1. TlInCl2 in Fm-3m: r2SCAN with spin-orbit coupling r2SCAN+SOC band gap 1.52 eV